Calculations on HfPd2Au4 (C2/m, no. 12) with r2SCAN meta-GGA yield a shear modulus μ of 48.8 GPa, a Young's modulus of 133 GPa, a Poisson's ratio (μ) of 0.37, a ρ of 16.5 g/cm³, a B of 166 GPa and a universal anisotropy index A^U of 0.94.
With r2SCAN meta-GGA, we obtain for Sc3MgZn2 (P4/mmm, no. 123) a shear modulus μ of 38.4 GPa, a Young's modulus of 96.5 GPa, a Poisson's ratio (μ) of 0.26, a ρ of 4.00 g/cm³, a B of 65.7 GPa and a universal anisotropy index A^U of 2.8.
With r2SCAN meta-GGA, we obtain for La2Rh2Bi (P4/mbm, no. 127) a shear modulus μ of 22.5 GPa, a Young's modulus of 62.1 GPa, a Poisson's ratio (μ) of 0.38, a ρ of 9.62 g/cm³, a B of 88.2 GPa and a universal anisotropy index A^U of 0.72.
Calculations on copper(III) fluoride (R-3c, no. 167) with r2SCAN meta-GGA yield a shear modulus μ of 47.1 GPa, a Young's modulus of 107 GPa, a Poisson's ratio (μ) of 0.14, a ρ of 4.52 g/cm³, a B of 44.1 GPa and a universal anisotropy index A^U of 2.5.
Calculations on Sr2PdZn2P3 (P63/mmc) with r2SCAN meta-GGA yield a shear modulus μ of 42.5 GPa, a Young's modulus of 107 GPa, a Poisson's ratio (μ) of 0.26, a ρ of 4.97 g/cm³, a B of 74.1 GPa and a universal anisotropy index A^U of 0.12.
With r2SCAN+rVV10, we obtain for NiAs-type magnesium telluride a shear modulus μ of 25.4 GPa, a Young's modulus of 65.6 GPa, a Poisson's ratio (μ) of 0.29, a ρ of 4.85 g/cm³, a B of 51.8 GPa and a universal anisotropy index A^U of 0.20. Measurements on MgTe (phase not stated) find a density of 3.86 g/cm³ (hexagonal).
Calculations on Ba4Sr4Ca5 (I4/m, no. 87) with r2SCAN meta-GGA yield a shear modulus μ of 5.2 GPa, a Young's modulus of 13.6 GPa, a Poisson's ratio (μ) of 0.31, a ρ of 2.59 g/cm³, a B of 12.0 GPa and a universal anisotropy index A^U of 4.7.
Calculations on ZnAlCrS4 (Imma, no. 74) with r2SCAN meta-GGA yield a shear modulus μ of 49.7 GPa, a Young's modulus of 127 GPa, a Poisson's ratio (μ) of 0.28, a ρ of 3.62 g/cm³, a B of 95.0 GPa and a universal anisotropy index A^U of 0.47.
Calculations on Zr4GaC3 (P63/mmc) with r2SCAN meta-GGA yield a shear modulus μ of 125 GPa, a Young's modulus of 300 GPa, a Poisson's ratio (μ) of 0.20, a ρ of 6.48 g/cm³, a B of 168 GPa and a universal anisotropy index A^U of 0.05.
With r2SCAN meta-GGA, we obtain for NaZnSiO3(OH) (P2_12_12_1, no. 19) a shear modulus μ of 33.4 GPa, a Young's modulus of 87.0 GPa, a Poisson's ratio (μ) of 0.30, a ρ of 3.27 g/cm³, a B of 72.8 GPa and a universal anisotropy index A^U of 0.11.
Calculations on Na3GaB4O9 (P21/m) with r2SCAN meta-GGA yield a shear modulus μ of 34.2 GPa, a Young's modulus of 86.7 GPa, a Poisson's ratio (μ) of 0.27, a ρ of 2.99 g/cm³, a B of 60.7 GPa and a universal anisotropy index A^U of 0.90.
With r2SCAN meta-GGA, we obtain for Rb2SeF6 (P-3m1, no. 164) a shear modulus μ of 14.8 GPa, a Young's modulus of 37.7 GPa, a Poisson's ratio (μ) of 0.28, a ρ of 4.06 g/cm³, a B of 28.1 GPa and a universal anisotropy index A^U of 0.24.
With r2SCAN meta-GGA, we obtain for Cu2GaAlSe2S2 (C2) a shear modulus μ of 34.9 GPa, a Young's modulus of 91.2 GPa, a Poisson's ratio (μ) of 0.31, a ρ of 4.62 g/cm³, a B of 78.4 GPa and a universal anisotropy index A^U of 0.80.
Calculations on Sr2LaSbO6 (R-3, no. 148) with r2SCAN meta-GGA yield a shear modulus μ of 49.4 GPa, a Young's modulus of 131 GPa, a Poisson's ratio (μ) of 0.33, a ρ of 5.80 g/cm³, a B of 125 GPa and a universal anisotropy index A^U of 1.1. Experiment gives Sr2LaSbO6 (cubic, Fm-3m) a density of 5.91 g/cm³.
With r2SCAN meta-GGA, we obtain for La2NiPdAs2 (P-6m2, no. 187) a shear modulus μ of 41.2 GPa, a Young's modulus of 109 GPa, a Poisson's ratio (μ) of 0.32, a ρ of 7.60 g/cm³, a B of 98.0 GPa and a universal anisotropy index A^U of 0.10.
Calculations on W8Mo (I4/mmm, no. 139) with r2SCAN meta-GGA yield a shear modulus μ of 157 GPa, a Young's modulus of 405 GPa, a Poisson's ratio (μ) of 0.29, a ρ of 18.2 g/cm³, a B of 315 GPa and a universal anisotropy index A^U of 0.04.
With r2SCAN meta-GGA, we obtain for La2InSi (Amm2) a shear modulus μ of 33.2 GPa, a Young's modulus of 83.2 GPa, a Poisson's ratio (μ) of 0.25, a ρ of 5.97 g/cm³, a B of 54.5 GPa and a universal anisotropy index A^U of 0.36.
With r2SCAN meta-GGA, we obtain for IrTeSe2 (P1) a shear modulus μ of 27.2 GPa, a Young's modulus of 69.8 GPa, a Poisson's ratio (μ) of 0.28, a ρ of 8.08 g/cm³, a B of 50.0 GPa and a universal anisotropy index A^U of 1.7.
Calculations on Sr2CoRu3Si4 (P-4m2) with r2SCAN meta-GGA yield a shear modulus μ of 67.3 GPa, a Young's modulus of 159 GPa, a Poisson's ratio (μ) of 0.18, a ρ of 6.03 g/cm³, a B of 72.2 GPa and a universal anisotropy index A^U of 0.95.
With r2SCAN meta-GGA, we obtain for Ti2Cr4Al3C3 (C2/c, no. 15) a shear modulus μ of 124 GPa, a Young's modulus of 294 GPa, a Poisson's ratio (μ) of 0.19, a ρ of 4.86 g/cm³, a B of 157 GPa and a universal anisotropy index A^U of 0.07.
Calculations on Ba6RhO2 (C2/m, no. 12) with r2SCAN+rVV10 yield a shear modulus μ of 6.2 GPa, a Young's modulus of 15.7 GPa, a Poisson's ratio (μ) of 0.26, a ρ of 4.11 g/cm³, a B of 9.3 GPa and a universal anisotropy index A^U of 2.8.
With r2SCAN+rVV10, we obtain for C11H9N3O4 (P21/m) a shear modulus μ of 9.4 GPa, a Young's modulus of 24.9 GPa, a Poisson's ratio (μ) of 0.33, a ρ of 1.64 g/cm³, a B of 17.4 GPa and a universal anisotropy index A^U of 34.
With r2SCAN+U, we obtain for sodium ferrate(IV) (P-1, no. 2) a shear modulus μ of 30.2 GPa, a Young's modulus of 77.2 GPa, a Poisson's ratio (μ) of 0.28, a ρ of 2.96 g/cm³, a B of 57.1 GPa and a universal anisotropy index A^U of 0.55.
Calculations on VWCrMn (F-43m) with r2SCAN meta-GGA yield a shear modulus μ of 131 GPa, a Young's modulus of 321 GPa, a Poisson's ratio (μ) of 0.23, a ρ of 11 g/cm³, a B of 195 GPa and a universal anisotropy index A^U of 0.28.
Calculations on MAX-phase Zr2GaC with r2SCAN meta-GGA yield a shear modulus μ of 94.7 GPa, a Young's modulus of 231 GPa, a Poisson's ratio (μ) of 0.22, a ρ of 6.45 g/cm³, a B of 136 GPa and a universal anisotropy index A^U of 0.05.
With r2SCAN+rVV10, we obtain for C6H4N2S3 (Cc) a shear modulus μ of 7.1 GPa, a Young's modulus of 17.9 GPa, a Poisson's ratio (μ) of 0.26, a ρ of 1.76 g/cm³, a B of 12.4 GPa and a universal anisotropy index A^U of 3.1.
Calculations on Ba2As2Se5 (P21) with r2SCAN+rVV10 yield a shear modulus μ of 16.2 GPa, a Young's modulus of 41.0 GPa, a Poisson's ratio (μ) of 0.27, a ρ of 5.19 g/cm³, a B of 29.7 GPa and a universal anisotropy index A^U of 0.51.
With r2SCAN+rVV10, we obtain for PdS2O5 (Cmcm, no. 63) a shear modulus μ of 6.8 GPa, a Young's modulus of 18.4 GPa, a Poisson's ratio (μ) of 0.35, a ρ of 3.67 g/cm³, a B of 19.7 GPa and a universal anisotropy index A^U of 9.6.
With r2SCAN meta-GGA, we obtain for Rh6Al5Si (Immm, no. 71) a shear modulus μ of 90.4 GPa, a Young's modulus of 238 GPa, a Poisson's ratio (μ) of 0.32, a ρ of 8.23 g/cm³, a B of 218 GPa and a universal anisotropy index A^U of 1.5.
With r2SCAN meta-GGA, we obtain for Ba2AgInO4 (P4/mmm, no. 123) a shear modulus μ of 27.5 GPa, a Young's modulus of 74.7 GPa, a Poisson's ratio (μ) of 0.36, a ρ of 6.27 g/cm³, a B of 88.3 GPa and a universal anisotropy index A^U of 4.9.
Calculations on AcAuSbH (P3m1, no. 156) with r2SCAN meta-GGA yield a shear modulus μ of 39.9 GPa, a Young's modulus of 101 GPa, a Poisson's ratio (μ) of 0.26, a ρ of 10.1 g/cm³, a B of 69.3 GPa and a universal anisotropy index A^U of 1.5.
With r2SCAN meta-GGA, we obtain for Ti6IrZn5 (Cmmm, no. 65) a shear modulus μ of 50.4 GPa, a Young's modulus of 135 GPa, a Poisson's ratio (μ) of 0.34, a ρ of 7.38 g/cm³, a B of 141 GPa and a universal anisotropy index A^U of 5.2.